Simulation summary

formula & symmetry & case & theory & work function Φ [eV] \\
\hline
Ti-Cu compound Ti$_2$Cu & I4/mmm & (100) surface, 5.8 Å thin film & r²SCAN & 3.5 \\
Ni$_2$AsBi(11-20) & P-6m2 & 5.7 Å thin film & PBE+rVV10L & 4.5 \\